crystal; space group; system; functional; result
4H-CSi; P6₃mc; complex formed by a vanadium substitutional on Si and a Ge substitutional on Si, 4H polytype, Si(h) and Si(k) sites, q = 0, S = 1/2, symmetry ~Cs; HSE06; "total spin-up minus spin-down population of the C atoms -0.07 electrons; total spin-up minus spin-down population of the Ge atoms 0.00 electrons; total spin-up minus spin-down population of the Si atoms 0.06 electrons; total spin-up minus spin-down population of the V atoms 1.02 electrons"
C; Fd-3m; substitutional Pd, charge state -2, S = 1, approximately C_3v symmetry; DD-PBE0 on HSE06 geometries; "total spin-up minus spin-down population of the C atoms 1.38 electrons; total spin-up minus spin-down population of the Pd atoms 0.62 electrons"